silicon, pair made of B at a substitutional site and a Cr interstitial (B_Si–Crᵢ), charge +1, spin 2, about Cs symmetry, nucleus: Si with 1 B at 2.19 Å, 3 Si at 2.38 to 2.45 Å and 1 Cr at 2.61 Å, 2.61 Å from the atom with the most spin by HSE06 (remark: the isotropic part lacks core polarization) => isotropic hyperfine interaction with the ²⁹Si nucleus 2.19 MHz, anisotropic part b of the silicon-29 hyperfine interaction (where A∥ = a + 2b) -2.00 MHz